Compound & System & Functional & Remark & Result \\
\hline
the gas-phase reaction Si(NHEt)(OMe)3 → Si(NH2)(OMe)3 + C2H4 & - & r²SCAN-D4//PBE0-D3(BJ) & not checked against measurements & enthalpy of activation at 298 K (one step) 287.3 kJ mol⁻¹ \\
gaseous BiOF & name: fluorooxobismuth & binary-encounter-Bethe (BEB) theory on Hartree-Fock orbitals with an ωB97M-V threshold & not checked against measurements & maximum total ionisation cross section by electron impact 6.42 Å²; electron energy at the ionization cross section maximum 85 eV \\